First-principles data

Cu (copper) in Fm-3m, ordered Al-for-Cu substitution (1 per 16 Cu sites), Cu15Al (neutral, Im-3m), loaded in tension along [110] with the transverse and shear stresses relaxed by r²SCAN (remark: not checked against measurements; earlier instabilities weren't tested) → ideal tensile strength σ_ideal at the first Cauchy stress maximum 4.97 GPa, engineering strain at the peak of the tensile stress–strain curve 6.9 %, change in ideal tensile strength relative to the pure host -8.6 %
perfect crystal of hcp Ru, uniaxial tension normal to (30-31) at 0 K, lateral lattice fixed, no shear, minimal cell (slip suppressed) by GGA-PBEsol (remark: not checked against measurements) → ideal tensile strength σ_max (peak normal stress) 51.8 GPa